1. rhombohedral CaIn<sub>5</sub>O<sub>8</sub> (#166): r2SCAN G 45 GPa, elastic modulus (E) 123 GPa